Crystal, Case, Theory, Remark, Gibbs energy change under standard-state conditions at 25 °C [kJ mol⁻¹]
"aqueous conversion of [Ba(C2H4NO2)(H2O)8]⁺ (capped square antiprismatic, singlet, ligand bound by 1 carboxyl O) to [Ba(C2H4NO2)(H2O)7]⁺ (dodecahedral, singlet, ligand bound by 1 carboxyl O)", "balanced by liquid water; ligand, in any protonation state: glycinate", r2SCAN-D4/SMD//B3LYP-D4 with no outer waters, not checked against measurements, 4.0
"aqueous conversion of [Y(C2H7O7P2)(H2O)6]²⁺ (square antiprismatic, singlet, ligand bound by 2 phosphoryl O, protonated at alcohol O and phosphoryl O ×3) to [Y(C2H7O7P2)(H2O)7]²⁺ (square antiprismatic, singlet, ligand bound by 1 phosphoryl O, protonated at alcohol O and phosphoryl O ×3)", "balanced by liquid water; ligand, in any protonation state: 1-hydroxyethane-1,1-diphosphonate", ωB97M-V/SMD//B3LYP-D4 with 12 explicit outer waters and a learned potential's vibrations, not checked against measurements; unsure by about 10 kJ/mol, 7.0
"aqueous conversion of [Ce(C4H5O6)(H2O)6]³⁺ (dodecahedral, singlet, ligand bound by 1 alcohol O and 1 carboxyl O, protonated at alcohol O and carboxyl O ×2) to [Ce(C4H5O6)(H2O)7]³⁺ (tricapped trigonal prismatic, singlet, ligand bound by 1 alcohol O and 1 carboxyl O, protonated at alcohol O and carboxyl O ×2)", "balanced by liquid water; ligand, in any protonation state: L-tartrate", LC-ωPBE-D3(BJ)/SMD//B3LYP-D4 with no outer waters, not checked against measurements, 7.7
"the aqueous conversion of [Ga(C5H7NO4)(H2O)3]⁺ (octahedral, singlet, ligand bound by 1 amine N and 2 carboxyl O) to [Ga(C5H8NO4)(OH)(H2O)3]⁺ (octahedral, singlet, ligand bound by 1 amine N and 1 carboxyl O, protonated at carboxyl O)", "balanced by liquid water; ligand, in any protonation state: L-glutamate", PBE0-D3(BJ)/SMD//B3LYP-D4 with no outer waters, not checked against measurements, 4.3